Crystal	Symmetry	System	Functional	Remark	Electron affinity [eV]
Ag₂ZnSiO₄(100) surface	I-4, No. 82	7.4 Å thick film	DFT (PBEsol)	-	5.62
La₂NBi(100) surface	P4/nmm, No. 129	9.5 Å thick film	r2SCAN meta-GGA	-	2.30
ordered ZnSe₀.₂Te₀.₈(100) surface	I-4m2, No. 119	4.2 Å thick film	r2SCAN meta-GGA	-	3.22
CaYO2Cl	C2/m	(010) surface, 3.9 Å film	HISS	-	1.54
BaTa₂O₆(11-20) surface	P-31m, No. 162	10.7 Å thick film	BLYP	-	2.72
Mg2Zn3S5	Imm2	(100) surface, 7.7 Å film	HSE06 hybrid DFT	-	3.01
La₂PbI₂	P-3m1, No. 164	free-standing 2D crystal, 2 layers thick	optB86b-vdW	-	4.24
MgHg₂S₃(010) surface	Imm2, No. 44	18.4 Å thick film	DFT-LDA	-	5.26
TlCNS	Pbcm	(010) surface, 10.0 Å film	r2SCAN meta-GGA	-	3.35
SrPbSe₂(11-20) surface	R-3m, No. 166	6.5 Å thick film	r2SCAN meta-GGA	-	3.29
MnS₂	P6₃mc, No. 186	free-standing 2D crystal, 4 layers thick	r²SCAN+rVV10	doubtful	5.69
BSe	-	free-standing 2D crystal	TM	-	2.78
MgZn₄S₃Te₂(11-20) surface	R3m, No. 160	8.0 Å thick film	r2SCAN meta-GGA	-	3.29
CsRbLa₂O₄(11-20) surface	P-6m2, No. 187	5.6 Å thick film	DFT-LDA	-	1.38
Si₂Te	-	free-standing 2D crystal	r²SCAN+SOC	-	4.12
Sc2Se	Pnma	(100) surface, 3.6 Å film	HSE06 hybrid DFT	doubtful	3.24